First-principles data

Calculations on a V_N–H complex near the SiO2/polar GaN interface (3.9 Å from the SiO2/Ga-face GaN(0001) interface (interface 1), on the GaN side) with HISS (remark: one site in one model; the passivant doesn't stay bonded at the defect; not checked against measurements) yield a final-minus-initial energy of the passivation reaction, exchanging atoms with molecular H2, at EF = Ev + Eg/2 of GaN of -0.02 eV.

Calculations on an O vacancy with added 2 H near the interface of amorphous ZrO2 on amorphous SiO2 (0.3 Å into the amorphous ZrO2 from interface 1) with DFT (r2SCAN) (remark: one site in one model; a lower structure may be missing; not checked against measurements) yield an E_reaction (passivation, H2 reservoir) at EF = E_midgap of amorphous ZrO2, negative for exothermic of -0.32 eV.

Calculations on a Si dangling bond (backed by three N) with added H near the interface of Si3N4 on the polar faces of Al0.25Ga0.75N (5.1 Å into the amorphous Si3N4 from interface 2, the N face, (000-1), of Al0.25Ga0.75N against Si3N4) with hybrid DFT (HSE06) (remark: one site in one model; a lower structure may be missing; not checked against measurements) yield a final-minus-initial energy of the passivation reaction, exchanging atoms with molecular H2, at EF = Ev + Eg/2 of Al0.25Ga0.75N of -1.73 eV.

With DFT (r2SCAN), we obtain for a complex of one oxygen vacancy and 2 hydrogen atoms near the interface of orthorhombic-phase Hf0.5Zr0.5O2(100) on amorphous SiO2 (1.8 Å beyond interface 1, inside orthorhombic Hf0.5Zr0.5O2) (remark: one site in one model; the defect moves or rebonds away from this site; the passivant doesn't stay bonded at the defect; not checked against measurements) a passivation reaction energy with H2 molecules as atom reservoir (exothermic if negative), Fermi level at midgap of orthorhombic Hf0.5Zr0.5O2 of 0.32 eV.

Calculations on O on N's site with added H near the interface of Al2SiO5 on GaN(0001) (4.1 Å from the Al2SiO5/Ga-face GaN(0001) interface (interface 1), on the GaN side) with DFT (r2SCAN) (remark: one site in one model; its depth differs with its charge; not checked against measurements) yield a final-minus-initial energy of the passivation reaction, exchanging atoms with molecular H2, at EF = Ev + Eg/2 of GaN of 0.85 eV.

Calculations on a complex of one oxygen vacancy and 2 hydrogen atoms near the interface of HfO2 on Si(001) (1.1 Å inside the amorphous HfO2 layer from interface 1, the top (001) Si face) with DFT (r2SCAN) (remark: one site in one model; not checked against measurements) yield an energy change on passivation, with atoms exchanged with H2 molecules and the Fermi level at the centre of the silicon band gap (negative if energy is released) of -0.66 eV.

Calculations on a near-interface V_O–H defect in an a-HfO2/ML WS2 stack (within non-crystalline HfO2, 1.1 Å from interface no. 1) with r2SCAN+rVV10 (remark: one site in one model; the defect moves or rebonds away from this site; a lower structure may be missing; the passivant doesn't stay bonded at the defect; includes a wider rearrangement of the stack; not checked against measurements) yield a passivation reaction energy (negative if exothermic) exchanging atoms with H2 molecules at a Fermi level at mid-gap of monolayer WS2 of -0.69 eV.

With HISS, we obtain for an O vacancy with added 2 H near the interface of SiO2 on Si(001) (model 2) (0.8 Å into the Si from interface 1) (remark: one site in one model; not checked against measurements) an energy change on passivation, with atoms exchanged with H2 molecules and the Fermi level at the centre of the silicon band gap (negative if energy is released) of -0.16 eV.

With hybrid DFT (HSE06), we obtain for carbon substituting for oxygen together with added hydrogen near the amorphous HfO2/amorphous InGa3Zn2O8 interface (within non-crystalline InGa3Zn2O8, 6.8 Å from interface no. 2) (remark: one site in one model; the defect moves or rebonds away from this site; an unsure charge correction; the passivant doesn't stay bonded at the defect; includes a wider rearrangement of the stack; not checked against measurements) an E_reaction (passivation, H2 reservoir) at EF = E_midgap of amorphous InGa3Zn2O8, negative for exothermic of -1.42 eV.

Calculations on Sn on Ga's site with added H near the interface of amorphous Al2O3 on β-Ga2O3(-201) (2.3 Å from interface 1 on the β-Ga2O3 side) with hybrid DFT (HSE06) (remark: one site in one model; its depth differs with its charge; not checked against measurements) yield a passivation reaction energy (negative if exothermic) exchanging atoms with H2 molecules (Fermi level at mid-gap of β-Ga2O3) of -0.66 eV.

With HISS, we obtain for an O vacancy with added H near the interface of monoclinic HfO2(001) on amorphous SiO2 (1.5 Å into the monoclinic HfO2 from interface 1) (remark: one site in one model; the defect moves or rebonds away from this site; the passivant doesn't stay bonded at the defect; its depth differs with its charge; not checked against measurements) a passivation reaction energy (negative if exothermic) exchanging atoms with H2 molecules (Fermi level at mid-gap of monoclinic HfO2) of -0.10 eV.